Within ωB97X-D3(BJ), gaseous MoBr2⁻ (sextet, anion of: molybdenum dibromide) is found to have a zero-point vibrational energy of 0.033 eV.

initially bare Ni(111), after adsorbing 9.6 Cl per nm² (0.62 nm² cell) was studied in r2SCAN+rVV10, where its average net charge from Bader analysis per added Cl atom in the fcc hollow position, coordinated by 3 Ni equals -0.47 e and its mean Cl–Ni bond distance for Cl adsorbed in an fcc hollow and coordinated to 3 Ni equals 2.300 Å.

wurtzite AlN alloyed with Sc at 37.5% of the cation sites (fully relaxed, single Al30Sc18N48 SQS, single domain) was studied in r2SCAN+rVV10, where its d33 equals 28.3 pm/V, its d31 equals -10.2 pm/V, its d15 equals -2.3 pm/V and its substrate-clamped piezoelectric response d33,f along c equals 13.59 pm/V.

The reaction N-H* + Hf(NMe2)4 → N-Hf(NMe2)3* + HNMe2 (Hf(NMe2)4 = tetrakis(dimethylamido)hafnium) on amorphous Si2N2O with 1.7 NH2, 3.4 OH and 3.4 NH per nm² (1.18 nm² cell) was studied in rev-vdW-DF2//r2SCAN+rVV10 (remark: r2SCAN+rVV10 missed its lab check on barriers; crowded by its periodic images; its edge-sharing tetrahedra may be unusually reactive; one patch of a glass that a learned potential made; the adsorbed molecule has a nearly broken bond; the saddle may be that of another motion; the slab has a lower form), where its E_TS − E_IS, with the adsorbed state as initial state (IS) equals 0.26 eV.

A scandium-for-silicon substitution in alpha-quartz SiO2 (net magnetization 1 μB (q = 0), 0 μB (q = -1)) was studied in DFT-HSE06 (remark: other motions may carry the capture; the carrier moves to other atoms on the way, and a lower barrier may exist; such barriers missed their lab check, and real ones can be far lower), where its activation barrier for capture of a hole at charge -1, Marcus model equals 0.02 eV.

Within harmonic transition-state theory on rev-vdW-DF2, the reaction Ru(dmbd)(CO)3* + O* → Ru(CH3C(CH2)C(CH2)CH2)(CO)3* + OH* on Ru(10-15) (dmbd: 2,3-dimethylbutadiene) (remark: this method missed its lab check on barriers; the barrier may be too low, as DFT didn't follow the whole path; a much lower path may exist) is found to have a lg(k_f/s⁻¹) at 200 °C, site-normalised, unit coverages of -10.4, a lg(k_f/s⁻¹) at 300 °C, site-normalised, unit coverages of -6.3, a lg(k_f/s⁻¹) at 400 °C, site-normalised, unit coverages of -3.4 and a log10 of the reverse rate constant in s⁻¹ at 300 °C, per site at unit coverages of -13.2.

Within ωB97M-V//ωB97X-D3(BJ), the breakup of the free GaCl2(NC4H8)⁻ ion into separated GaCl2 and NC4H8⁻ fragments (ligand: pyrrolidino) (remark: not checked against measurements) is found to have a ΔE_diss(0 K) of 3.78 eV.

Shear displacement of 1/2[1-10] across the (111) slip plane in Ir3Ta (Pm-3m) (glide plane in the 2.25 Å interlayer gap) was studied in LDA on r2SCAN geometries (remark: not checked against measurements), where its unstable SFE with both in-plane and out-of-plane relaxation equals 1478 mJ/m².

the gas-phase reaction CoI2 + H2 → CoHI + HI was studied in CCSD(T)//PBE0-D3(BJ) (remark: not checked against measurements; spin-orbit coupling is treated only roughly), where its molar enthalpy of reaction, Δ_rH_m, at 298 K equals 165.5 kJ/mol.

a single gas-phase pair of neutral C and Pb atoms (lowest electronic state found, head-on collision, vs. center-of-mass energy) was studied in scalar-relativistic Hartree-Fock (remark: not checked against measurements; lacks spin-orbit coupling, which matters here), where its r_min at 1 eV equals 1.731 Å, its r_min at 3 eV equals 1.626 Å, its r_min at 10 eV equals 1.421 Å, its r_min at 30 eV equals 1.173 Å and its r_min at 100 eV equals 0.902 Å.

Within r2SCAN+rVV10, tetragonal (P42/nmc) ZrO2 with Al on 6.25% of the cation sites and Ta on 6.25% of the cation sites (clamped to the polar phase's (001) plane at -2% biaxial strain, in its own lowest orientation, one quasi-random Zr28Al2Ta2O64 cell) (remark: the tetragonal cell is distorted, and is tetragonal only on average) is found to have an average Bader charge per Al atom of 2.59 e, an average Bader charge per Zr atom of 2.69 e, an average Bader charge per Ta atom of 3.04 e and an average Bader charge per O atom of -1.35 e.

the wet-etch step in which F⁻(aq) cleaves the Si-Si bond of Si(SiH3)(SnH3)(OH)-SiH3 (cluster model of SiGeSn) (3 extra explicit H2O, [etchant] = 1 M, associative pathway) was studied in ωB97M-V/SMD//B3LYP-D4 (remark: this method missed its lab check; the change with temperature is unreliable), where its activation free energy at 80 °C (largest rise from the reactants or any earlier minimum) equals 78.2 kJ/mol and its log10 k (Eyring, per bond, k in s⁻¹, 80 °C, 1 M etchant) equals 1.3.

Within ωB97M-V//PBE0-D3(BJ), the gas-phase reaction MoF6 + SiH4 → MoHF5 + SiH3F (remark: not checked against measurements) is found to have a single-step enthalpy of the transition state relative to separated reactants at 298 K of 92.3 kJ/mol, a one-step free-energy barrier at T = 298 K and p = 1 bar, measured from the isolated reactants of 132 kJ/mol, a one-step free-energy barrier at T = 500 K and p = 1 bar, measured from the isolated reactants of 160 kJ/mol and a one-step free-energy barrier at T = 700 K and p = 1 bar, measured from the isolated reactants of 188 kJ/mol.

chlorine interstitial defect in amorphous In-Ga-Zn oxide of metal composition In:Ga:Zn = 5:1:3 (at a site where it rests at charge -1 as a chloride ion, with Cl bonded to In at 2.38 Å, Zn at 2.50 Å, Ga at 2.67 Å, Fermi level at the conduction band minimum, against ½Cl2) was studied in HISS (remark: a learned potential made the glass; not checked against measurements; one site in one model), where its defect formation energy E^f[X^q] for q = -1 equals -1.00 eV.

an O vacancy in amorphous In-Ga-Zn oxide (In:Ga:Zn = 1:2:1) was studied in HISS (remark: a learned potential made the glass; not checked against measurements), where its σ(E_m) for long-range migration from the deepest site, over samples, q = +2 equals 0.23 eV.

An O atom (bonded to 4 In at 2.13 to 2.38 Å) in amorphous InZnO_x (In/Zn = 2/1) (non-defective cell, melt-quench realization 2) was studied in HSE06 on r2SCAN geometries (remark: such values missed their lab check; a learned potential made the glass), where its ¹⁷O quadrupole coupling C_Q (eQV_zz/h) equals 1.89 MHz.